Simulation summary

Co substituting for Ti at the (101) twin boundary in C54 TiSi2 (one solute atom per 0.80 nm², with a the shortest axis and c the longest) was studied in GGA-PBEsol (remark: not checked against measurements), where its segregation energy from a substitutional site in bulk TiSi2 (negative if bound) (most stable site) equals -0.08 eV. Within r2SCAN with HSE06 band edges, Re on Mg's site in MgZn3Se4 in P-43m (an ordered alloy) is found to have a lowest stable charge of 0.00 e. Within RPBE//rev-vdW-DF2, a SiH2I adsorbate on Si-terminated NiSi2(111) bearing 7.8 Cl atoms nm⁻² (simulation cell of 1.15 nm² in the surface plane) (remark: the same calculation in rev-vdW-DF2 missed its lab check on clean surfaces; the surface itself rearranges) is found to have a formation energy (against SiH4(g), HI(g) and H2(g)) of 1.19 eV and a change in adsorption energy from the clean surface (positive if weaker) of 2.12 eV. Within DD-PBE0 + transition-state theory with r2SCAN prefactors, H interstitial in an amorphous In-Si mixed oxide (In:Si = 14:1 by moles of metal) (remark: a learned potential made the glass; the activation energy is too high, to judge by measurements on In-Ga-Zn oxides) is found to have a standard deviation over samples of the activation energy of the defect's diffusivity (charge +1, 100 to 400 °C) of 0.12 eV. Ga incorporated on the Hf sublattice next to a H interstitial in ordered Hf0.5Zr0.5O2 in Pc (polar orthorhombic phase, Hf and Zr in alternate (001) planes, charge +1, spin 1/2, about C1 symmetry, nucleus: Zr with 7 O at 2.04 to 2.28 Å, 2.14 Å from the atom with the most spin) was studied in DD-PBE0 on HSE06 geometries (remark: a lower, rearranged state exists; the sign means little, as η is near 1), where its quadrupole coupling eQVzz/h of ⁹¹Zr equals 14.4 MHz. As on Si's site next to Se on Si's site in diamond cubic Si in Fd-3m (charge 0, spin 1/2, about C3v symmetry, nucleus: Si with 4 Si at 2.36 Å, 5.81 Å from the atom with the most spin, mean of 6 alike) was studied in PBEsol on HSE06 geometries (remark: probably depends on the cell's size; the isotropic part lacks core polarization), where its isotropic ²⁹Si hyperfine coupling a equals -19.7 MHz and its axial ²⁹Si hyperfine coupling b (A∥ = a + 2b) equals -0.36 MHz. Within DD-r2SCAN, Ge on Si's site next to interstitial H in alpha-quartz SiO2 in P3221 (net spin 1 μB at charge 0 and 0 μB at charge -1) (remark: it has rearranged away from the named sites; one charge is never the lowest (negative U); such values missed their lab check) is found to have a relaxation energy (charge 0, from the geometry of charge -1) of 1.72 eV, a Huang Rhys factor (charge 0, from the geometry of charge -1) of 39, an effective phonon energy (charge 0, along the 0/-1 configuration coordinate) of 38 meV, a relaxation energy (charge -1, from the geometry of charge 0) of 2.01 eV, a Huang Rhys factor (charge -1, from the geometry of charge 0) of 45 and an effective phonon energy (charge -1, along the 0/-1 configuration coordinate) of 40 meV. N_i migration in W2C in P-31m (N replacing C at rest, the C atom expelled, fastest in-plane direction of (001), 1 bar NH3 + 1 bar H2, ideal dilute solution, no compound phase) was studied in PBEsol + harmonic transition-state theory on rescaled r2SCAN geometries and vibrations (remark: not checked against measurements; the lowest interstitial has a host atom off its site, which may take a high barrier to reach; in the undisturbed crystal it would dissolve less, bind to vacancies more strongly and perhaps move faster; one saddle of the network is mostly a move of host atoms, with an assumed prefactor; reaching this path from the most stable site may cost more), where its log10 of the permeability in atoms/(m s) (100 °C) equals -14.5, its log10 of the permeability in atoms/(m s) (400 °C) equals 2.2 and its log10 of the permeability in atoms/(m s) (800 °C) equals 10.2. An ordered monolayer of the thiol C4H10S (R-SH → RS* + H*, R = butyl, H* on a surface anion) on clean monoclinic ZrO2(001) was studied in r2SCAN+rVV10 on rev-vdW-DF2 geometries (remark: this kind of calculation missed its lab check), where its packing density with the lowest energy per molecule (out of 2.48 and 3.73) equals 2.48 molecules/nm². Within r2SCAN on r2SCAN+rVV10 geometries, intact adsorbed HfF4 on TiN(111) with a full NH adlayer extending the nitrogen sublattice (adsorbed at a surface density of 1.08 × 10¹⁴ per cm²) (remark: an idealized termination) is found to have a work function with the adsorbate of 5.41 eV. Within r2SCAN on HSE06 geometries, Mg incorporated on the Hf sublattice next to Nb incorporated on the Hf sublattice in monoclinic HfO2 in P2_1/c (charge 0, spin 1/2, about C1 symmetry, nucleus: Hf with 7 O at 2.06 to 2.23 Å, 2.23 Å from the atom with the most spin) (remark: this charge is never the stable one; the isotropic part lacks core polarization) is found to have an isotropic ¹⁷⁷Hf hyperfine coupling a of -16.9 MHz and an axial ¹⁷⁷Hf hyperfine coupling b (A∥ = a + 2b) of -0.49 MHz. thermal ALD of PtSi on Si-terminated PtSi(011) (axes b < a < c) from Pt(CH3)3Cp, then SiH3CH3 (doses: 10 Pa for 2 s then 100 Pa for 10 s, with 5 s purges) was studied in a mean-field microkinetic model on rev-vdW-DF2 (worse than guessing on published processes) (remark: this model missed its lab check; the model has no sink for the precursor's carbon, so any that stays limits growth; saturation is unsure, as dense layers rebuild the surface; no growth of PtSi; that may be false, as this functional puts deposition too far uphill), where its net Pt growth per cycle (100 °C) equals 0.00 atoms/nm² and its net Si growth per cycle (100 °C) equals 0.00 atoms/nm². N on O's site next to a vacancy of In in InGaZnO4 in P2/m (Ga and Zn ordered in rows, charge +1, spin 1/2, on the In site with 6 O at a mean 2.19 Å and the O site with 1 Ga and 3 In at a mean 2.15 Å, about C1 symmetry, nucleus: In with 6 O at 2.11 to 2.46 Å, 2.85 Å from the atom with the most spin) was studied in DD-PBE0 on HSE06 geometries, where its quadrupole coupling eQVzz/h of ¹¹⁵In equals -269 MHz and its net spin on the atom (in its Voronoi cell) equals 0.005 electrons. Interstitial Si in BiSbTe3 in P2/m (an ordered alloy) was studied in r2SCAN+rVV10, where its distance from the Si atom to its nearest neighbour, Te (charge +4) equals 2.49 Å and its distance from the Si atom to its nearest neighbour, Te (charge +2) equals 2.86 Å. a 6-layer stack of WS2 in AbA BcB AbA CaC AbA BcB stacking (sites lettered from the bottom, anions in capitals) was studied in r2SCAN+rVV10 (remark: not checked against measurements), where its interlayer binding energy (per interface) equals 22.39 meV/Å². Within HSE, F incorporated on the O sublattice next to N incorporated on the O sublattice in theta-Al2O3 in C2/m (charge -1, spin 1/2, on the O site with 3 Al at a mean 1.83 Å and the O site with 4 Al at a mean 1.93 Å, about C1 symmetry, nucleus: O with 3 Al at 1.78 to 1.88 Å, 3.4 Å from the atom with the most spin) (remark: this charge is never the stable one) is found to have a net p spin on the atom (in its PAW sphere) of 0.025 electrons. An In atom (bonded to 5 O; 3.95 Å from the defect) at an O vacancy with one H 3.8 Å away (charge -1; as H on metal; the missing O was bonded to 3 In; the metals nearest to the vacant site are In at 1.8 Å, In at 1.9 Å, In at 2.2 Å, In at 3.5 Å and In at 3.5 Å) in glassy In2O3 was studied in r²SCAN (remark: not checked against measurements; a learned potential made the glass; it may ionize in a larger cell; metals trap two of the electrons, and in HSE06 such forms are almost never as stable as charge +1; without the cell's charged background, about 0.2 eV higher per unit of positive charge; with the core hole its sign may differ), where its initial-state In 1s binding-energy shift (relative to its element's mean in the defect-free film) equals 0.06 eV and its initial-state In 1s binding-energy shift (relative to the same atom without the defect) equals -0.01 eV. O_i at the a-SiO2/a-InGaZnO4 interface (model no. 2) (4.0 Å into the amorphous InGaZnO4 from interface 2, bonded to 2 In + 1 Zn at charge +2, bonded to 2 In + 1 Zn at charge -2, Fermi level at the VBM of amorphous InGaZnO4, against O2 molecules) was studied in HSE (remark: one site in one model; the defect moves or rebonds away from this site; not checked against measurements), where its formation energy (charge +2) equals -1.11 eV, its formation energy (charge +1) equals -0.68 eV and its formation energy (charge 0) equals 0.51 eV. the aqueous oxidation of the Si-Si bond of SiH(SiH3)2-SiH3 (a cluster model of silicon) by H2O2 (6 further explicit waters, etchant at 1 mol/L, multistep oxidation) was studied in ωB97M-V/SMD//B3LYP-D4 (remark: this method missed its lab check; the change with temperature is unreliable), where its Gibbs energy barrier at 80 °C (largest rise from the reactants or any minimum reached first) equals 133.1 kJ/mol and its log10 of the Eyring rate per bond in s⁻¹ (80 °C, 1 mol/L of etchant) equals -6.8. the third transition state in the aqueous cleavage of the B-O bond of B(OH)2-OSi(OH)3 (a cluster model of borosilicate glass) by HF (1 further explicit water, etchant at 1 mol/L, associative path; at this point: 2 H transfers) was studied in B3LYP-D4/C-PCM, where its B-O distance (bond to the leaving group) equals 1.537 Å and its magnitude of the imaginary frequency equals 202 cm-1. the reaction Ru(Me-amd)2(CO)2* → Ru(CH3NC(CH3)NCH2)(Me-amd)(CO)2* + H* on Ru(0001) precovered with 5.0 CH3 per nm² (1.59 nm² cell, Me-amd: N,N'-dimethylacetamidinate) was studied in rev-vdW-DF2 (remark: this method missed its lab check on clean surfaces' barriers; the clean surface was searched harder than the layer; it binds differently on the clean surface), where its energy of the transition state less that on the clean surface, both relative to the gas equals 2.76 eV. Within r²SCAN, Li incorporated on the Ga sublattice next to a F interstitial in GaN (spin magnetic moments of 1 and 0 μB in charge states -2 and -3, respectively) (remark: the pair isn't bound at some charges; the carrier changes its orbital on the way; from an extrapolated curve; such barriers missed their lab check, and real ones can be far lower) is found to have a classical capture barrier from the configuration-coordinate curves (hole capture at charge -3) of 0.50 eV. Within r2SCAN+rVV10, Y,V-codoped polar orthorhombic Hf0.5Zr0.5O2 (Pca2₁) with 9.38% Y and 9.38% V on the cation sites (fully relaxed, one Hf13Zr13Y3V3O64 SQS, lowest unconstrained polarization switching pathway found for 32 f.u.) (remark: not checked against measurements; the polar phase is strongly distorted; the path passes a structure below both polar states) is found to have a switching barrier of 15.2 meV per formula unit. Within RPBE//rev-vdW-DF2, HCO adsorbed on Ir(211) precovered with 1.8 CH2CHCH2 per nm² (1.09 nm² cell) (remark: the same calculation in rev-vdW-DF2 missed its lab check on clean surfaces) is found to have a formation energy (against CH4(g), H2O(g) and H2(g)) of 1.34 eV and a change in adsorption energy from the clean surface (positive if weaker) of 0.16 eV.